Computed values

Calculations on NbVO5 in Cmcm with r2SCAN+rVV10 yield a calculated band gap of the free-standing monolayer of 1.39 eV. Calculations on Ga₂IBr in P-1, no. 2 with r2SCAN+D4 yield a calculated band gap of the free-standing monolayer of 1.16 eV.